Calculated properties

interstitial O near the interface of amorphous Al2O3 on β-Ga2O3(-201) (0.7 Å into the β-Ga2O3 from interface 1, bonded to 3 Ga at charge +1, bonded to 3 Ga at charge -2) was studied in hybrid DFT (HSE06) (remark: one site in one model; the defect moves or rebonds away from this site; this method missed its lab check), where its transition level above valence band of β-Ga2O3 (+1/0) equals 1.34 eV, its transition level below conduction band of β-Ga2O3 (+1/0) equals 2.86 eV, its transition level above valence band of amorphous Al2O3 (+1/0) equals 0.65 eV and its transition level below conduction band of amorphous Al2O3 (+1/0) equals 4.79 eV.